Computed values

Compound	Case	Method	Electronic DOS in a window of about ±0.2 eV centered on the Fermi energy [states/eV per atom]	Average in-plane Young's modulus Y2D [N/m]
TaSeS	2D sheet	r2SCAN+SOC	0.703	105.2